When CaCoZnP [P4/nmm] is calculated with r²SCAN, the magnetisation is 0.075 T and the spin polarisation at Fermi level is 33 %. When Cs2RbPuF6 [Fm-3m] is calculated with r²SCAN+U, the mean Bader charge (Cs) is 0.93 e, the mean Bader charge (Rb) is 0.90 e, the mean Bader charge (Pu) is 2.26 e and the mean Bader charge (F) is -0.83 e. When Na2Tl2B10O17 [C2/c] is calculated with r²SCAN, the elastic constant (C46) is -11.7 GPa. When the 119Sn Mössbauer effect in Mg2SnBi [P1] is calculated with r²SCAN+rVV10, the mean isomer shift against CaSnO3 or SnO2 is 2.11 mm/s. When K2TcI2Br4 [C2/m] is calculated with r²SCAN+rVV10, the volume is 33.2 Å³ per atom. We ran r²SCAN+rVV10 on NaBaBi [P-62m] and found that its electrons per atom (filled shells, Ba 5p) is 6.0, its band centre from the valence band top (filled shells, Ba 5p) is -13.68 eV, its electrons per atom (filled shells, Bi 6s) is 1.8, its band centre from the valence band top (filled shells, Bi 6s) is -9.61 eV, its electrons per atom (filled shells, Bi 6p) is 4.9 and its band centre from the valence band top (filled shells, Bi 6p) is -1.07 eV. When Hf2CoSb [P2_1/m] is calculated with r²SCAN, the computed band gap with spin-orbit coupling is 0.00 eV. When Fe(SeO4)F [P-1] is calculated with r²SCAN+U, the bulk over shear modulus is 1.66, the longitudinal sound speed is 4.87 km/s, the transverse sound speed is 2.82 km/s, the mean sound speed is 3.13 km/s, the Debye temperature is 393 K and the minimum lattice thermal conductivity is 1.0 W/(m K). We ran r²SCAN on Cu2MnSnSe3S [Cm] and found that its elastic constant (C44) is 30.6 GPa, its elastic constant (C55) is 30.7 GPa, its elastic constant (C66) is 12.5 GPa, its elastic constant (C15) is -0.1 GPa, its elastic constant (C25) is 0.1 GPa and its elastic constant (C35) is 0.1 GPa. We ran r²SCAN+U+rVV10 on Rb3LiV2Cl9 [C2/m] and found that its nearest neighbours (V–Cl) is 2.38 Å, its nearest neighbours (Li–Cl) is 2.52 Å and its nearest neighbours (Rb–Cl) is 3.45 Å. When ordered Ga0.25Al0.75Sb [P-43m] is calculated with r²SCAN+rVV10, the energy above hull is 2 meV/atom, the cohesive energy is 3.41 eV/atom, the density is 4.56 g/cm³ and the formation energy with spin-orbit coupling is -0.226 eV/atom. When Ta5Ru6Cu [Immm] is calculated with r²SCAN, the absorption of a small sphere in water (400 to 700 nm) is 7.3 μm²/μm³ and the absorption of a small sphere in water (700 to 1350 nm) is 3.8 μm²/μm³. We ran r²SCAN on CaCu8As4 [I4/m] and found that its elastic constant (C11) is 118 GPa, its elastic constant (C12) is 75.0 GPa, its elastic constant (C13) is 61.2 GPa, its elastic constant (C33) is 141 GPa, its elastic constant (C44) is 34.4 GPa and its elastic constant (C66) is 8.6 GPa. When Zr5Co4Pt [P4/mmm] is calculated with r²SCAN, the log moment slope with log volume is 1.67 and the hydrostatic bulk modulus is 139 GPa. We ran r²SCAN on nitinol [Pnma] and found that its plasma frequency is 2.12 eV, its rms Fermi velocity is 2.23 ×10⁵ m/s, its resistivity times mean free path is 27.1 ×10⁻¹⁶ Ω m², its lowest plasma frequency is 1.78 eV, its highest plasma frequency is 2.36 eV and its resistivity times mean free path along best axis is 23.0 ×10⁻¹⁶ Ω m². When NiIr3 [R-3m] is calculated with r²SCAN, the mean Bader basin volume (Ni) is 10.3 Å³ and the mean Bader basin volume (Ir) is 14.5 Å³. We ran r²SCAN+rVV10 on CsUTiSe5 [Pmma] and found that its states at Fermi level with spin-orbit coupling is 0.42 per eV per atom. When Fe2RhPt [P4/mmm] is calculated with r²SCAN, the mean Bader charge (Fe) is 0.74 e, the mean Bader charge (Rh) is -0.66 e and the mean Bader charge (Pt) is -0.81 e. When Cs3SrCu2(SCN)7 [I-42m] is calculated with HSE, the computed least direct gap is 4.42 eV and the computed band gap with spin-orbit coupling is 4.40 eV. When BaLaCuS3 [Pnma] is calculated with HSE, the computed least direct gap is 2.12 eV and the computed band gap with spin-orbit coupling is 2.12 eV. We ran r²SCAN on LaRu2Si2N [I4/mmm] and found that its mean Bader charge (La) is 1.80 e, its mean Bader charge (Ru) is -1.18 e, its mean Bader charge (Si) is 1.41 e and its mean Bader charge (N) is -2.26 e. When CuMg6CoO8 [P4/mmm] is calculated with r²SCAN+U, the magnetisation is 0.078 T and the spin polarisation at Fermi level is -99 %. We ran r²SCAN on Zr2V12P7 [P-6] and found that its magnetisation is 0.027 T and its spin polarisation at Fermi level is -4 %. We ran HSE on FePt8Cu2 [C2/m] and found that its computed band gap is 0.00 eV.